DFT results

With HISS, we obtain for an interstitial C atom in aluminum nitride (AlN) (total magnetic moment 2 μB for q = 0 and 1 μB for q = -1, metastable configuration at q = 0) (remark: the spin is unsure; such values missed their lab check) a luminescence band width at 0 K for capture of an electron by the defect with charge 0 of 0.62 eV and an emission bandwidth at 0 K for hole capture by a center of charge -1 of 0.60 eV.
With DD-r²SCAN, we obtain for a Hf vacancy defect in hafnium oxide (HfO2) in Pca21, orthorhombic (total magnetic moment 1 μB for q = -3 and 0 μB for q = -4, metastable configuration at q = -4) (remark: one charge is never the lowest (negative U); such values missed their lab check) a luminescence band width at 0 K for capture of an electron by the defect with charge -3 of 0.59 eV and an emission bandwidth at 0 K for hole capture by a center of charge -4 of 0.50 eV.
With HSE06 hybrid DFT, we obtain for a substitutional Mn impurity in silicon (Si) (total magnetic moment 4 μB for q = -1 and 5 μB for q = -2) (remark: such values missed their lab check) an emission bandwidth at 0 K for hole capture by a center of charge -2 of 0.10 eV.
With DD-r²SCAN, we obtain for an interstitial Ta atom in 4H-silicon carbide (total magnetic moment 1 μB for q = +2 and 0 μB for q = +1) (remark: such values missed their lab check) a luminescence band width at 0 K for capture of an electron by the defect with charge +2 of 0.32 eV and an emission bandwidth at 0 K for hole capture by a center of charge +1 of 0.32 eV.
With r2SCAN meta-GGA, we obtain for As on N's site in β-Si3N4 in P63/m (on the N site with 3 Si neighbours at a mean 1.74 Å, net spin 0 μB at charge -2 and 1 μB at charge -3) (remark: it has rearranged away from the named sites; one charge is never the lowest (negative U); such values missed their lab check) an emission bandwidth at 0 K for hole capture by a center of charge -3 of 0.43 eV.
With HSE06 hybrid DFT, we obtain for an O vacancy defect in hafnium silicate (HfSiO4) in I41/amd, tetragonal (total magnetic moment 1 μB for q = +1 and 0 μB for q = 0) (remark: one charge is never the lowest (negative U); such values missed their lab check) a luminescence band width at 0 K for capture of an electron by the defect with charge +1 of 0.58 eV and an emission bandwidth at 0 K for hole capture by a center of charge 0 of 0.59 eV.
With HSE06 hybrid DFT, we obtain for Ru on Ga's site in zinc-blende GaP in F-43m (net spin 0 μB at charge +1 and 1 μB at charge 0) (remark: such values missed their lab check) a luminescence band width at 0 K for capture of an electron by the defect with charge +1 of 0.16 eV and an emission bandwidth at 0 K for hole capture by a center of charge 0 of 0.15 eV.
With HSE06 hybrid DFT, we obtain for a defect pair of a N substitutional on O and an O vacancy defect in IGZO (InGaZnO4) in P2/m, monoclinic (cation-ordered structure, O site coordinated by 2 Ga + 2 Zn (mean distance 1.99 Å) and O site coordinated by 2 Ga + 2 Zn (mean distance 2.03 Å), total magnetic moment 1 μB for q = 0 and 0 μB for q = -1) (remark: one charge is never the lowest (negative U); such values missed their lab check) an emission bandwidth at 0 K for hole capture by a center of charge -1 of 0.43 eV.